Calculated properties

DFT-r2SCAN run on GaAsO3 [#8] finished: mean Ga Bader volume = 7.6 Å^3, mean As Bader volume = 15.3 Å^3, mean O Bader volume = 13.2 Å^3
DFT-r2SCAN run on GaZn2CoBa [#123] finished: Co quadrupolar coupling constant CQ (absolute value) = 27.9 MHz, highest Co NQR frequency = 5.97 MHz, Vzz(Zn) = -11.9 ×10²¹ V/m², EFG asymmetry parameter η at the Zn site = 0.08, Zn quadrupolar coupling constant CQ (absolute value) = 35.0 MHz, highest Zn NQR frequency = 10.5 MHz
r2SCAN+rVV10 run on Cs2CeP2S7 [C2] finished: mean Cs Bader volume = 37.1 Å^3, mean Ce Bader volume = 20.5 Å^3, mean P Bader volume = 10.3 Å^3, mean S Bader volume = 31.2 Å^3
DFT-HSE06 run on YAgCr2O8 [I-4] finished: theoretical bandgap energy = 2.47 eV